Simulation summary

With PET-OMAD-S (machine-learned potential), we obtain for CdHg3SSeTe2 in Amm2 an enthalpy of formation of -0.2 eV/atom.
With r2SCAN+SOC, we obtain for CdGa4Sb4Se in R3m an enthalpy of formation of -0.3 eV/atom.